## amorphous InGaZnO4, reaction Ga-O + CH3OH → Ga-OCH3 + H-O of one molecule with one Ga-O bond, at one 1.84 Å bond picked for a low transition state, with the attacked Ga bonded to 4 O, and the leaving O to 3 Ga at angles of 114° and 152° to the bond
PBE0-D3(BJ) on r2SCAN+rVV10 geometries results
remark: the same calculation in r2SCAN+rVV10 missed its lab check on reaction energies; a learned potential made the glass; other bonds change too; the search is unsure in glasses with a metal; the attacked bond doesn't fully break
E(product) − E(empty glass) − E(free molecule): 0.65 eV

## α-quartz SiO2 in P3_221, silver replacing silicon (AgSi), total magnetic moment 1 μB for q = -2 and 0 μB for q = -3, metastable configuration at q = -2
r²SCAN results
remark: an unsure charge correction; this method missed its lab check
(2−/3−) level relative to the valence band maximum: 5.24 eV
(2−/3−) level's depth below the conduction band minimum: 1.37 eV

## clean InP(110) surface, reaction Te (adatom) + P (top layer) → Te (top layer) + P (adatom) (incorporation of an adatom), 1.47 nm² slab cell
r2SCAN+rVV10 results
remark: not checked against measurements
E_inc (negative = favorable): 0.15 eV

## amorphous In-Zn oxide (In:Zn = 5:1), O atom (bonded to 4 In; 2.79 Å from the defect) at an O vacancy (charge 0; the missing O was bonded to 3 In; nearest metals In at 1.5 Å, In at 1.9 Å, In at 2.7 Å, In at 2.8 Å and Zn at 2.9 Å)
HSE06 on r2SCAN geometries results
remark: such values missed their lab check; a learned potential made the glass
¹⁷O quadrupolar coupling constant C_Q: 2.63 MHz

## amorphous Nb2O5, one triplet O2 molecule, at one cell's lowest site, centred 2.83 Å from the nearest atom of the undisturbed glass, closest contact O to Nb 2.82 Å
r2SCAN+rVV10 results
remark: not checked against measurements; a learned potential made the glass; the search can miss sites where the gas takes an electron or reacts
binding energy of the dissolved species in the host (free gas as zero, negative if bound): -0.40 eV
ΔZPE of dissolution: 0.03 eV

## TS2 for Si–N bond cleavage of Si(NH2)F2–N(SiH3)2 by HF2⁻/NH4⁺ in water, a cluster model of Si₃N₄, 3 further explicit waters, etchant at 1 mol/L, its parts already together, associative path; at this point: H transfer
B3LYP-D4/C-PCM results
d(Si–N) for the bond to the leaving group: 1.736 Å
magnitude of the imaginary wavenumber: 855 cm⁻¹

## reaction Ru(acac)2(CO)2* → Ru(CH3C(O)CHC(CH2)O)(acac)(CO)2* + H* on Ru(10-15) precovered with 1.2 acac per nm², 1.69 nm² cell, acac: acetylacetonate
rev-vdW-DF2 results
remark: this method missed its lab check on clean surfaces' barriers
activation energy from the adsorbed reactant: 0.18 eV

## tetragonal rutile SnO2, complex of aluminum replacing tin and indium replacing tin (AlSn–InSn), charge -1, spin 1/2, about Cs symmetry, nucleus: Sn with 6 O at 2.01 to 2.18 Å, 2.18 Å from the atom with the most spin
r2SCAN on HSE06 geometries results
site spin magnetisation (Voronoi-cell integration): -0.007 electrons

## hydroxylated (-111) face of monoclinic-phase HfO2 with singly coordinated OH at 2.3 nm⁻² and bridging OH at 2.3 nm⁻², band of the rock of CH3 bonded to In (the higher in wavenumber of 2 such; 2 modes per cell) at the reacting site after the step O-H* + InMe3 → O-InMe2* + CH4, lateral cell size 1.3 nm²
rev-vdW-DF2 results
remark: such values missed their lab check in r2SCAN+rVV10; the product may have lower forms
harmonic vibrational frequency (intensity-weighted average): 709 cm⁻¹

## Si2H6 adsorbed on the Si-terminated HfSi(210) surface (b < c < a)
rev-vdW-DF2 results
remark: an adsorbate has partly split
Si-Si bond length of the adsorbed species: 2.73 Å

## α-AlF3, sulfur replacing fluorine (SF)
DD-RSH-CAM results
d_min(S–F), q = +3: 1.57 Å
sulfur displacement from the lattice site in the +3 charge state: 1.46 Å

## InAlP2 (P-4m2) with C on 12.5% of the Al sites (1.4×10²¹ cm⁻³), ordered alloy, periodic array of neutral dopants, at the undoped r2SCAN lattice, site symmetry m, no spin-orbit coupling
r²SCAN results
remark: not checked against measurements; another form is close in energy, and other methods may prefer it
total moment μ_tot per dopant: 1 μB
local magnetic moment of C: 0.35 μB
magnetic moment on the nearest neighbors of C: 0.04 μB

## amorphous Ga-Zn oxide (Ga:Zn = 1:5), Zn atom (bonded to 3 O and 1 H; to 4 O without the defect; 1.74 Å from the defect) at an O vacancy holding one H (charge -1; as H on metal; the missing O was bonded to 1 Ga and 3 Zn; nearest metals Ga at 1.6 Å, Zn at 1.7 Å, Zn at 2.1 Å, Zn at 2.2 Å and Zn at 3.0 Å)
HSE06 on r2SCAN geometries results
remark: such values missed their lab check; a learned potential made the glass; it may ionize in a larger cell; metals trap two of the electrons, and in HSE06 such forms are almost never as stable as charge +1
electric quadrupole interaction constant C_Q(⁶⁷Zn): 32.5 MHz

## otherwise H-passivated (110) surface of Si, band of the Si-H stretch of SiH bonded to Ge and two Si (one mode per cell) at the reacting site after the step B2H6(g) → BH3* + BH3(g) (at two bonded surface atoms (bare Ge and bare Ge)), lateral cell size 1.3 nm²
PBEsol results
remark: the product may have lower forms
⟨d⟩ of the stretching bonds: 1.508 Å

## (Ga, Lu)-codoped w-AlN with Ga on 4.17% and Lu on 4.17% of cation sites, cell relaxed to zero stress, single Al44Ga2Lu2N48 SQS, lowest-energy polarization inversion path found with no imposed uniformity, 48 f.u.
PBEsol results
remark: not checked against measurements
ΔEsw (switching barrier): 86.1 meV per formula unit

## zinc blende Al0.67Sc0.33N with C on 2.08% of the anion sites and O on 2.08% of the anion sites, zero stress, one Al32Sc16CN46O special quasirandom structure (SQS)
r2SCAN+rVV10 results
average AIM (Bader) charge of Al: 2.48 e
average AIM (Bader) charge of Sc: 1.87 e
average AIM (Bader) charge of N: -2.27 e
average AIM (Bader) charge of O: -1.63 e
average AIM (Bader) charge of C: -3.02 e

## Ga dangling bond (backed by three N) with Mg in place of the Ga near the interface of Al2SiO5 on GaN(0001), 0.8 Å deep in GaN, interface 1, Ga-face (0001) GaN/Al2SiO5
HISS results
remark: one site in one model; a hybrid's energy for a metal is a doubtful reference; not checked against measurements
passivation reaction energy (negative if exothermic) exchanging atoms with hcp Mg and α-Ga (Fermi level at mid-gap of GaN): -0.85 eV

## amorphous phase of In-Ga-Zn-O with 1:2:1 cation stoichiometry, Ga atom (neighbours O at 1.83, 1.92, 1.94 and 1.99 Å; H at 1.70 Å; nearest metal Ga at 2.97 Å; 1.7 Å from the defect) at an O vacancy holding two H (charge 0; as two H on metals; the missing O was bonded to 2 In, 1 Ga and 1 Zn; nearest metals Zn at 2.1 Å, In at 2.2 Å, Ga at 2.3 Å, In at 2.4 Å and In at 3.3 Å)
HSE06 ΔSCF on r2SCAN geometries results
remark: not checked against measurements; a learned potential made the glass
Ga 2p core-level binding energy shift relative to the Ga average in the defect-free film: -0.39 eV

## bare Al(111) slab, Pt atom (in C8H13Pt; bonded to 7 C, and to Al of the surface) of the adsorbed product of the step Pt(MeCp)Me3 → Pt(MeCp)Me2* + Me*, 0.91 nm⁻² coverage
r2SCAN ΔSCF on r2SCAN+rVV10 geometries results
remark: its lab check passed, but had no case like this; its calibration, in a metal, may not carry over; the product may have lower forms; less sure for a transition metal in a compound
Pt 4f7/2 BE (vs. EF, one-point calibration to experiment): 72.86 eV

## alpha-quartz GeO2 in P3121, Hf on Ge's site next to Si on Ge's site, charge 0, C1 symmetry, local vibrational mode: the 3rd highest of 9, mainly a stretch of O-Si
RPBE at r2SCAN's lattice results
remark: its lab check passed, but had no case like this; may lie within the host's longitudinal optical band
ω_harm: 957 cm⁻¹

## AlN (aluminum nitride), complex of boron replacing aluminum and interstitial nitrogen (B(Al)–N(i)), charge +2, Cs symmetry, local vibrational mode: the 2nd highest of 5
PBEsol at r2SCAN's lattice results
ω_harm: 1143 cm⁻¹

## perovskite SrTiO3 with 2 Nd for Sr and 2 Al for Ti in 8 formula units, one quasi-random cell, stress-free, space group Cm, pseudocubic axes a ≤ b ≤ c
PBEsol results
remark: not checked against measurements; functionals disagree on whether it's polar; omits the quantum motion that keeps real SrTiO3 non-polar; includes local shifts around the defects
mean polar off-centring of titanium along the a axis: 0.021 Å
average Ti polar off-centering along b: 0.006 Å
mean polar displacement Δ_Ti along c: 0.006 Å

## anatase (TiO2), nickel replacing titanium (NiTi), overall spin moment 0 μB when the defect charge is 0, 1 μB when it is -1
HISS results
remark: the same atoms are lower as another defect; such values missed their lab check
vertical PL energy, conduction band electron captured by the defect at q = 0: 2.08 eV
Franck-Condon photoionization energy for electron release from charge -1: 4.21 eV

## clean Ge(001)-(2×1) apart from the reaction site, reaction SiCl3* → SiCl2* + Cl* (decomposition of an adsorbed fragment; the group's Cl moves to a surface Ge atom that is two bonds from its site, and its Si atom bonds to a surface Ge atom that is two bonds from its site) at the two atoms of one dimer (Ge-SiCl3 and Ge-Cl), 2.56 nm² slab cell
transition-state theory on HSE06-D3(BJ)//r2SCAN+rVV10 results
remark: r2SCAN+rVV10 missed its lab check on barriers; a state with two lone dangling bonds may have a lower, spin-polarized form; the saddle may be that of another motion; this method's largest rise lies between other states
common logarithm of the reaction rate constant over the barrier (s⁻¹) at T = 300 °C: 2.4
common logarithm of the reaction rate constant over the barrier (s⁻¹) at T = 400 °C: 4.0
common logarithm of the reaction rate constant over the barrier (s⁻¹) at T = 500 °C: 5.2

## hexagonal La2O3 in P-3m1, tin replacing lanthanum (SnLa), total magnetic moment 0 μB for q = +1 and 1 μB for q = 0, metastable configuration at q = 0
r²SCAN results
remark: one charge is never the lowest (negative U); the carrier changes its orbital on the way; one vibration describes it poorly; from an extrapolated curve; such barriers missed their lab check, and real ones can be far lower
Eb,n (classical, CC diagram, q = +1 before capture): 0.04 eV
ΔEb for e⁻ capture (Marcus), initial charge state +1: 0.02 eV

## t-phase (P42/nmc) ZrO2 with Y and Si dopants on 12.5% and 6.25% of the cation sites and compensating vacancies on 3.12% of the O sublattice, zero stress, one Zr26Y4Si2O62 special quasirandom structure (SQS)
r2SCAN+rVV10 results
remark: the tetragonal cell is distorted, and is tetragonal only on average
average transverse effective charge Z*T of Y: 3.95 e
average transverse effective charge Z*T of Zr: 5.35 e
average transverse effective charge Z*T of Si: 3.62 e
average transverse effective charge Z*T of O: -2.62 e

## wurtzite GaN in P63mc, Sc on Ga's site next to a vacancy of Ga, charge -1, spin 1, about Cs symmetry, nucleus: N with 2 Ga at 1.85 Å and 1 Sc at 1.97 Å, 3.4 Å from the atom with the most spin
HSE06 results
PAW-sphere p spin population of the atom: 0.054 electrons

## elementary step *OH → *H + *O on the Al/Ru-terminated (110) surface of RuAl
rev-vdW-DF2 results
remark: not checked against measurements
reaction energy E_rxn, non-interacting separate adsorbates: -0.62 eV

## adsorbate-free Co(0001) surface, ordered monolayer of the phosphonic acid C18H39O3P (R-PO(OH)2 → RPO3H* + ½ H2, R = octadecyl), coverage 3.17 molecules nm⁻², 1 per surface cell
rev-vdW-DF2 results
number of gauche dihedrals in the tail chains: 0 per cell
mean number of adsorbate–substrate bonds: 2 per molecule
bond length ⟨r(O_mol–Co_surf)⟩: 1.99 Å

## carbon interstitial (C_i) in the vicinity of the Al2O3–4H-SiC(0001) interface, 0.5 Å into the amorphous Al2O3 from interface 2, the C face, (000-1), of 4H-SiC against Al2O3, bonded to 1 C + 3 Si at charge +2, bonded to 2 Al + 1 C + 1 Si at charge -4
r²SCAN results
remark: one site in one model; includes a wider rearrangement of the stack; its depth differs with its charge; the same calculation in HSE06 missed its lab check
Fermi level above the 4H-SiC VBM at which charge states +2 and 0 have equal formation energy: 0.47 eV

## near-interface N_O plus H in an a-Al2O3/a-InGaZnO4 stack, 0.6 Å into the a-InGaZnO4 from interface 2
r²SCAN results
remark: one site in one model; not checked against measurements
binding energy with respect to atomic H (positive = exothermic binding), q = 0 → 0: 4.44 eV
Eb(H) at EF = EC of a-InGaZnO4 (vs. free H atom, Eb > 0 means bound): 4.44 eV

## zinc blende AlN with In on 12.5% of the cation sites and La on 12.5% of the cation sites, stress-free, one quasi-random Al36In6La6N48 cell
r2SCAN+rVV10 results
remark: not checked against measurements
energy above the wurtzite phase: 49.4 meV per formula unit